Calculated properties

crystal	symmetry	case	method	remark	result	observed
GaAlN2	P3m1	-	PET-OMat-S (machine-learned potential)	-	volume per atom 11.2 Å^3/atom	-
rhombohedral ordered Si0.5Ge2.5N4	R-3m, #166	-	PBEsol	-	me* 0.40 mₑ	-
beta-HfNI	-	nanosheet, 3 layers thick	PBE+D3(BJ)	-	mean nearest-neighbour distance 2.442 angstrom; thickness d from the bottommost to the topmost atom 27.72 angstrom; mean spacing of neighbouring layers 10.39 angstrom	-
trigonal WSSe	P3m1, #156	-	PET-OMat-S+D3(BJ) (machine-learned potential)	-	volume per atom 18.8 Å^3/atom	-
trigonal CrHf2N3 (10-10) surface	P-3m1, #164	t_film = 5.5 Å	PBE	-	surface energy per unit area 2.30 J m⁻²	-
rhombohedral ordered Ge0.25Si0.75 (11-20) surface	R3m, #160	hydrogen-terminated film, 3.9 Å thick	AM05	-	VBM depth below vacuum 4.94 eV	-
tetragonal ordered Hf0.5Zr0.5N (110) surface	P4/mmm, #123	t_film = 6.8 Å	optB88-vdW	-	work function Φ 2.53 eV	-
tetragonal Sn2Pb3SeTe4 (100) surface	I4mm, #107	t_film = 8.9 Å	r2SCAN	-	calculated direct gap Eg,dir 0.673 eV	-
orthorhombic CuCsO (100) surface	Cmcm, #63	t_film = 8.9 Å	PBEsol	-	surface energy per unit area 0.24 J m⁻²	-
CuAu-I ordered In0.5Ga0.5As	-	S atom occupying an As lattice site, substitution level 1/16	MACE-MPA-0 (machine-learned potential)	-	energy of substitution -0.20 eV	-
Cs2RbI3	I4/mmm	neutral Cs-on-Rb antisite, 30-atom cell, from the pure elements	LDA	-	E_form -0.16 eV	-
In2GaAl3N6	Cm	Sn substituting for Al (site 1 of 3), 1 in 9	PBE	-	lattice parameter a 12.23 angstrom; lattice parameter b 3.302 angstrom; length of lattice vector c 7.891 angstrom; average bond length at the dopant site (4 nearest neighbors) 2.102 angstrom; relative change in volume per atom 2.990 %	-
trigonal ordered Ga0.5Al0.5As0.5Sb0.5 (11-20) surface	P3m1, #156	t_film = 8.4 Å	PBEsol	-	mean nearest-neighbour distance 2.492 angstrom; height difference between the highest and lowest nuclei in the film 7.234 angstrom; closest atom–atom distance 2.423 angstrom	-
orthorhombic Ga5BAs6	Pmm2, #25	neutral Ga monovacancy (site 3 of 3), 24-atom supercell, elemental reference states	PBEsol	doubtful	E_form 2.74 eV	-
orthorhombic Sn3MgO4	Amm2, #38	-	RPBE+D3	-	harmonic average of the effective mass of holes over crystal directions 0.863 mₑ	-
cubic MnTe (110) surface	Fm-3m, #225	t_film = 5.9 Å	PBEsol	not the ground state	mean nearest-neighbour distance 2.725 angstrom; height difference between the highest and lowest nuclei in the film 3.925 angstrom; closest atom–atom distance 2.667 angstrom	-
ordered W0.5Mo0.5	-	(010) thin film, slab thickness ca. 9 Å, Miller indices {110} in the underlying cubic lattice, Ta substitution at the outermost Mo positions	PBE	-	density of states N(E) averaged over approximately EF ± 0.2 eV 0.699 states/eV per atom	-
orthorhombic ordered Zn0.75Cd0.25Te0.5Se0.5	Cmm2, #35	-	PBEsol	-	me* 0.08 mₑ	-
PtNiSi2	Pmn21	(100) surface, 10.6 Å film	PBEsol	-	calculated bandgap 0.00 eV	-
rhombohedral ordered Ga0.2Al0.8Sb (11-20) surface	R3m, #160	t_film = 8.8 Å	LDA	-	calculated bandgap 0.77 eV	Ga0.2Al0.8Sb (alloy, F-43m): band gap = 1.49 eV (300 K, cast ingot, p-type 8.6e17 to 2.8e18 cm-3, optical)
monoclinic TaHfSe2Te2	Pm, #6	nanosheet, layer number N = 1	PBE	doubtful	work function Φ 4.26 eV	-
chalcopyrite ZnGeAs2	I-42d, #122	neutral As antisite on the Ge site, 32-atom supercell, elemental reference states	r2SCAN	doubtful: it includes the strain energy of another functional's geometry	E_form 1.15 eV	-
rock-salt AgBr	-	Te atom occupying a Br lattice site, substitution level 1/16	optB88-vdW	doubtful: it includes the strain energy of another functional's geometry	energy of substitution 1.83 eV	-
cubic AlRu (001) surface	P2_13, #198	t_film = 4.8 Å	PBEsol	-	density of states N(E) averaged over approximately EF ± 0.2 eV 1.258 states/eV per atom	-
CdZnS2	P3m1	neutral Cd vacancy, 36-atom cell	HSEsol	doubtful	total spin magnetic moment of the cell 2 μ_B	-
orthorhombic ordered W0.5Mo0.5N	Pmm2, #25	-	revPBE	-	density of states N(E) averaged over approximately EF ± 0.4 eV 0.536 states/eV per atom	-
rhombohedral TiMg2GeO6	R3, #146	neutral Mg antisite on the Ti site, calculated in a cell of 40 atoms	PBE	-	calculated width of the largest electronic gap close to EF 3.198 eV; calculated ε(lowest unoccupied) − ε(highest occupied) 0.000 eV	-
HfZr	P-6m2	neutral Zr vacancy, 36-atom cell, Zr-rich	PET-OMAD-S (machine-learned potential)	-	E_form 2.14 eV	-
GeSi2N4	P21/m	(010) surface, 7.5 Å film	LAK	-	calculated direct gap Eg,dir 1.332 eV	-
monoclinic HfSnGeSiO8	P2, #3	-	LDA	-	me* 0.31 mₑ	-
GaAlSb2	Pm	neutral Sb vacancy (site 3 of 6), 24-atom cell, from the pure elements	PBEsol	-	E_form 3.13 eV	-
orthorhombic WNbSe4	Pmmn, #59	-	r2SCAN+rVV10	doubtful: it includes the strain energy of another functional's geometry	enthalpy of formation -0.76 eV/atom	-